Computed values

We ran r2SCAN ΔSCF on HSE06 geometries on an O atom (bonded to 1 O at 1.44 Å, 1 Ga at 1.92 Å and 1 In at 2.34 Å; 3.2 Å from the defect's centre; 2.3 Å into the amorphous InGaZnO4 from the interface) at a Ga vacancy with added H (charge 0; 1.3 Å into the amorphous InGaZnO4 from the interface) in a stack of bilayer model 2 of a-SiO2 on top of a-InGaZnO4 (remark: atoms' shifts narrowly missed their lab check; one small model of the interface; includes a wider rearrangement of the stack; atoms move off their sites) and found that its core-level O 1s binding-energy shift (relative to the same atom without the defect) is 1.08 eV.
When a Mg dopant on an In site neighboring a Hf dopant on an In site (Mg_In–Hf_In) in c-In2O3 (charge 0, on the In site with 6 O at 2.13 to 2.23 Å and the In site with 6 O at 2.18 Å, atom: O with 1 Hf at 2.12 Å, 2 In at 2.13 to 2.21 Å and 1 Mg at 2.20 Å, 2.1 Å from the defect) is calculated with r2SCAN ΔSCF (remark: such values missed their lab check), the core-level O 1s binding-energy shift (relative to the perfect crystal) is -0.06 eV, the initial-state part of the O 1s shift (relative to the perfect crystal) is -0.30 eV and the final-state (screening) part of the O 1s shift (relative to the perfect crystal) is 0.24 eV.
We ran LAK ΔSCF on r2SCAN geometries on an O atom (neighbours Ga at 1.86 Å (which has 4 O), Zn at 1.92 Å (4 O), In at 2.16 Å (6 O); 2.36 Å from the defect) at interstitial H (charge -1; as H on metal; nearest metals Zn at 1.6 Å, Ga at 1.8 Å, Zn at 2.9 Å, Ga at 3.0 Å and Ga at 3.3 Å) in amorphous 1:1:2 indium-gallium-zinc oxide (remark: not checked against measurements; a learned potential made the glass; usually not the lowest form at this charge; includes a lasting rearrangement of the glass; without the cell's charged background, about 0.2 eV higher per unit of positive charge) and found that its core-level O 1s binding-energy shift (relative to its element's mean in the defect-free film) is -1.04 eV.
We ran HSE06 ΔSCF on r2SCAN geometries on an O atom (neighbours Ga at 1.80 Å (which has 4 O), In at 2.07 Å (6 O), In at 2.20 Å (4 O); 2.87 Å from the defect) at an O vacancy with one H 2.6 Å away (charge -1; as H on metal; the missing O was bonded to 2 In and 1 Ga; the metals nearest to the vacant site are Ga at 1.6 Å, In at 1.9 Å, In at 2.0 Å, Ga at 3.6 Å and In at 3.7 Å) in amorphous In-Ga oxide (In:Ga = 1:1) (remark: not checked against measurements; a learned potential made the glass; metals trap two of the electrons, and in HSE06 such forms are almost never as stable as charge +1; without the cell's charged background, about 0.2 eV higher per unit of positive charge) and found that its core-level O 1s binding-energy shift (relative to its element's mean in the defect-free film) is 0.14 eV.
We ran RPBE ΔSCF on r2SCAN+rVV10 geometries on an O atom (in C4H10O2P; bonded to H and P, and to W of the surface) of reacted BuPO3H2 (split into C4H10O2P (on W) and OH (on W)) on pristine W(110) (coverage = 0.67/nm2) (remark: not checked against measurements; other products may be lower) and found that its core-level O 1s binding-energy shift (relative to O bonded to H and P in gaseous BuPO3H2, after adding the adsorbate-free surface's work function) is -1.65 eV.
We ran PBEsol ΔSCF on r2SCAN geometries on a Ca dopant on an Y site (Ca_Y) in bixbyite Y2O3 (charge -1, on the Y site with 6 O at 2.28 Å, atom: O with 3 Y at 2.21 to 2.30 Å and 1 Ca at 2.37 Å, 2.4 Å from the defect) (remark: such values missed their lab check) and found that its core-level O 1s binding-energy shift (relative to the perfect crystal) is -0.53 eV.
We ran LAK ΔSCF on r2SCAN geometries on an O atom (neighbours In at 2.09 Å (which has 5 O), In at 2.11 Å (6 O), In at 2.28 Å (6 O), In at 2.46 Å (6 O)) in amorphous In-Ga mixed oxide with a molar In-to-Ga ratio of 2:1 (pristine, quenched model 6) (remark: not checked against measurements; a learned potential made the glass) and found that its core-level O 1s binding-energy shift (relative to its element's mean in the defect-free film) is -0.56 eV.
We ran PBEsol ΔSCF on r2SCAN geometries on an O atom (bonded to 3 Hf at 2.01 to 2.12 Å; 2.6 Å from the defect's centre; 3.5 Å into the monoclinic HfO2(001) from the electrode's outer plane) at interstitial O (1.9 Å into the monoclinic HfO2(001) from the electrode's outer plane) in a stack of Ti3AlC–monoclinic HfO2–Ti3AlC junction with all three layers (001)-oriented (remark: atoms' shifts narrowly missed their lab check; one small model of the interface; the stack's own moments are left out; the shift's zero is unsure by a few tenths of an eV) and found that its core-level O 1s binding-energy shift (relative to the mean line 3 to 5.5 Å from the metal in the monoclinic HfO2(001) without the defect) is -0.43 eV, its initial-state part of the O 1s shift (relative to the mean line 3 to 5.5 Å from the metal in the monoclinic HfO2(001) without the defect) is -0.39 eV and its final-state (screening) part of the O 1s shift (relative to the mean line 3 to 5.5 Å from the metal in the monoclinic HfO2(001) without the defect) is -0.04 eV.
When an O atom (neighbours Ga at 1.84 Å (which has 4 O), Zn at 1.91 Å (4 O), Zn at 1.97 Å (5 O), In at 2.63 Å (4 O); H at 2.05 Å; 2.05 Å from the defect) at an O vacancy with one H 3.1 Å away (charge -1; as H on metal; the missing O was bonded to 1 In, 2 Ga and 1 Zn; the metals nearest to the vacant site are Zn at 1.6 Å, In at 2.0 Å, Ga at 2.3 Å, In at 3.2 Å and Ga at 3.4 Å) in low-density a-InGaZnO4 (ρ = 5.24 g/cm³) is calculated with HSE06 ΔSCF on r2SCAN geometries (remark: not checked against measurements; a learned potential made the glass; it may ionize in a larger cell; metals trap two of the electrons, and in HSE06 such forms are almost never as stable as charge +1; without the cell's charged background, about 0.2 eV higher per unit of positive charge), the core-level O 1s binding-energy shift (relative to its element's mean in the defect-free film) is -0.53 eV.
When an O atom (bonded to 3 Al at 1.76 to 1.94 Å; 5.4 Å from the defect's centre; 2.9 Å into the amorphous Al2O3 from the interface at the Si face (0001) of 4H-SiC) at interstitial H (charge +1; 4.0 Å into the amorphous Al2O3 from the interface at the Si face (0001) of 4H-SiC) in a stack of Al2O3/4H-SiC(0001) is calculated with HSE06 ΔSCF (remark: atoms' shifts narrowly missed their lab check; one small model of the interface), the core-level O 1s binding-energy shift (relative to the mean line inside the amorphous Al2O3 without the defect) is -0.38 eV.
We ran LAK ΔSCF on r2SCAN geometries on an O atom (neighbours Ga at 1.91 Å (which has 4 O), Ga at 1.93 Å (5 O), Ga at 2.24 Å (5 O), Ga at 2.27 Å (5 O); 1.55 Å from the defect) at an O vacancy (charge +2; the missing O was bonded to 3 Ga; nearest metals Ga at 1.7 Å, Ga at 2.0 Å, Ga at 2.8 Å, Ga at 3.3 Å and Ga at 3.3 Å) in amorphous Ga2O3 (remark: not checked against measurements; a learned potential made the glass; includes a lasting rearrangement of the glass; without the cell's charged background, about 0.2 eV higher per unit of positive charge) and found that its core-level O 1s binding-energy shift (relative to its element's mean in the defect-free film) is 0.11 eV.
We ran PBEsol ΔSCF on r2SCAN+rVV10 geometries on an O atom (bonded to C; O-C 1.14 Å; one of 3 alike) of intact adsorbed Mo(CO)6 on pristine Pt(111) (coverage = 0.94/nm2) (remark: not checked against measurements; at best metastable, as a reacted form is lower; a charge-transfer final state, so the main line may lie higher) and found that its core-level O 1s binding-energy shift (relative to O bonded to C in gaseous hexacarbonylmolybdenum, after adding the adsorbate-free surface's work function) is -1.60 eV.
When an O atom (bonded to 2 Ge at 1.73 to 1.79 Å with an angle of 136°; 3.6 Å from the defect's centre; 0.5 Å into the amorphous GeO2 from the interface) at a Ge dangling bond (backed by three Ge) (charge 0; spin moment 1 μB; 1.0 Å into the Ge from the interface) in a stack of GeO2 on Ge(111) is calculated with PBEsol ΔSCF on HSE06 geometries (remark: atoms' shifts narrowly missed their lab check; one small model of the interface; the mean of any spin-split line), the core-level O 1s binding-energy shift (relative to the same atom without the defect) is -0.01 eV.
We ran HSE06 ΔSCF on r2SCAN geometries on an O atom (neighbours Zn at 1.89 Å (which has 3 O), Zn at 1.94 Å (4 O), Zn at 1.98 Å (4 O), Zn at 2.00 Å (4 O); 3.04 Å from the defect) at an O vacancy (charge +2; the missing O was bonded to 1 In and 3 Zn; nearest metals Zn at 2.4 Å, Zn at 2.5 Å, Zn at 2.7 Å, Zn at 3.1 Å and In at 3.1 Å) in amorphous In-Zn mixed oxide with a molar In-to-Zn ratio of 1:5 (remark: not checked against measurements; a learned potential made the glass; includes a lasting rearrangement of the glass; without the cell's charged background, about 0.2 eV higher per unit of positive charge) and found that its core-level O 1s binding-energy shift (relative to its element's mean in the defect-free film) is 0.50 eV.
When an O atom (bonded to C, and to Hf of the surface) of intact adsorbed EtCOOH on bare (-111) surface of monoclinic HfO2 (coverage = 0.76/nm2) is calculated with r2SCAN ΔSCF on r2SCAN+rVV10 geometries (remark: not checked against measurements; at best metastable, as a reacted form is lower; a bond of the surface opens), the core-level O 1s binding-energy shift (relative to O bonded to C in gaseous EtCOOH) is -1.64 eV, the initial-state part of the O 1s shift (relative to O bonded to C in gaseous EtCOOH) is 0.25 eV and the final-state (screening) part of the O 1s shift (relative to O bonded to C in gaseous EtCOOH) is -1.89 eV.
We ran PBEsol ΔSCF on r2SCAN+rVV10 geometries on an O atom (in Cl2MoO2; bonded to Mo, and to Si of the surface) of reacted MoO2Cl2 (turned into BrCl2MoO2 (with Br from the slab, on Si)) on Si(100)-(2×1), with one Br on each dimer atom (coverage 0.85 per nm²) (remark: not checked against measurements; other products may be lower; less sure, as electrons probably drifted into a level that the hole pulls down) and found that its core-level O 1s binding-energy shift (relative to O bonded to Mo in gaseous MoO2Cl2) is -2.17 eV.
We ran HSE06 ΔSCF on r2SCAN geometries on an O atom (neighbours Ga at 1.85 Å (which has 4 O), Zn at 1.87 Å (3 O), Zn at 1.96 Å (4 O); 2.86 Å from the defect) at an O vacancy holding one H (charge +1; as H on metal; the missing O was bonded to 2 Ga and 1 Zn; nearest metals Ga at 2.1 Å, Zn at 2.4 Å, Ga at 2.5 Å, Ga at 2.6 Å and Zn at 3.2 Å) in amorphous Ga-Zn mixed oxide with a molar Ga-to-Zn ratio of 2:1 (remark: not checked against measurements; a learned potential made the glass; without the cell's charged background, about 0.2 eV higher per unit of positive charge) and found that its core-level O 1s binding-energy shift (relative to its element's mean in the defect-free film) is 0.02 eV.
When an O atom (bonded to 1 H at 0.98 Å and 2 Hf at 2.17 to 2.26 Å; bonded to the added H; 2.1 Å into the amorphous HfO2 from the interface) at interstitial H (charge +1; 1.9 Å into the amorphous HfO2 from the interface) in a stack of amorphous HfO2 on amorphous Al2O3 is calculated with r2SCAN ΔSCF on HSE06 geometries (remark: atoms' shifts narrowly missed their lab check; one small model of the interface; includes a wider rearrangement of the stack), the core-level O 1s binding-energy shift (relative to the mean line inside the amorphous HfO2 without the defect) is 1.71 eV.
When an O atom (of a hydroxyl; neighbours Zn at 2.05 Å (which has 4 O), Zn at 2.06 Å (4 O), Zn at 2.09 Å (4 O); H at 1.005 Å; 1.0 Å from the defect) at interstitial H (charge +1; as a hydroxyl; nearest metals Zn at 2.3 Å, Zn at 2.4 Å, Zn at 2.8 Å, Zn at 2.9 Å and In at 2.9 Å) in amorphous 1:3:6 indium-gallium-zinc oxide is calculated with LAK ΔSCF on r2SCAN geometries (remark: a learned potential made the glass; without the cell's charged background, about 0.2 eV higher per unit of positive charge), the core-level O 1s binding-energy shift (relative to its element's mean in the defect-free film) is 1.47 eV.
When an O atom (bonded to 1 Hf at 1.98 Å and 3 Ta at 2.06 to 2.49 Å; 1.1 Å from the defect's centre; 1.2 Å outside the electrode's outer plane) at an N vacancy (0.3 Å outside the electrode's outer plane) in a stack of amorphous HfO2 between TaN(001) electrodes with 4.8 more O per nm² is calculated with PBEsol ΔSCF on r2SCAN geometries (remark: atoms' shifts narrowly missed their lab check; one small model of the interface; the stack has a lower, rebuilt form; includes a wider rearrangement of the stack; atoms move off their sites; the shift's zero is unsure by a few tenths of an eV), the core-level O 1s binding-energy shift (relative to the mean line 3 to 5.5 Å from the metal in the amorphous HfO2 without the defect) is 0.35 eV, the initial-state part of the O 1s shift (relative to the mean line 3 to 5.5 Å from the metal in the amorphous HfO2 without the defect) is 0.98 eV and the final-state (screening) part of the O 1s shift (relative to the mean line 3 to 5.5 Å from the metal in the amorphous HfO2 without the defect) is -0.63 eV.
When an O atom (bonded to 4 Ga at 1.97 to 2.19 Å; 0.2 Å from the defect's centre; 1.4 Å into the GaN from the interface at the Ga face (0001) of GaN) at an N vacancy (charge 0; spin moment 1 μB; 1.3 Å into the GaN from the interface at the Ga face (0001) of GaN) in a stack of SiO2 on the polar faces of GaN is calculated with HSE06 ΔSCF (remark: atoms' shifts narrowly missed their lab check; one small model of the interface; the mean of any spin-split line; atoms move off their sites; includes this model's interface dipole), the core-level O 1s binding-energy shift (relative to the mean line inside the amorphous SiO2 without the defect) is -0.19 eV.
We ran r2SCAN ΔSCF on r2SCAN+rVV10 geometries on an O atom (bonded to C; O-C 1.15 Å) of intact adsorbed Mo(CO)6 on clean h-La2O3(0001) surface (coverage = 0.83/nm2) (remark: not checked against measurements; a bond of the surface opens; a little less sure, as it converged slowly) and found that its core-level O 1s binding-energy shift (relative to O bonded to C in gaseous hexacarbonylmolybdenum) is -2.42 eV and its final-state (screening) part of the O 1s shift (relative to O bonded to C in gaseous hexacarbonylmolybdenum) is -1.05 eV.
We ran PBEsol ΔSCF on HSE06 geometries on an O atom (bonded to 2 Si at 1.59 to 1.74 Å with an angle of 128°; 2.2 Å from the defect's centre; 4.0 Å into the amorphous SiO2 from the interface) at interstitial H (charge -1; 3.5 Å into the amorphous SiO2 from the interface) in a stack of nitrided SiO2 film on a 4H-SiC(11-20) substrate (remark: atoms' shifts narrowly missed their lab check; one small model of the interface) and found that its core-level O 1s binding-energy shift (relative to the mean line inside the amorphous SiO2 without the defect) is -2.19 eV, its initial-state part of the O 1s shift (relative to the mean line inside the amorphous SiO2 without the defect) is -1.95 eV and its final-state (screening) part of the O 1s shift (relative to the mean line inside the amorphous SiO2 without the defect) is -0.24 eV.
When an O atom (bonded to 1 Al at 1.74 Å and 2 In at 2.08 to 2.20 Å; 3.1 Å from the defect's centre; 0.1 Å into the bixbyite In2O3 from the interface) at an O vacancy with added F (charge +1; 1.4 Å into the amorphous Al2O3 from the interface) in a stack of amorphous Al2O3 on bixbyite In2O3(001) is calculated with HSE06 ΔSCF (remark: atoms' shifts narrowly missed their lab check; one small model of the interface), the core-level O 1s binding-energy shift (relative to the same atom without the defect) is 0.77 eV.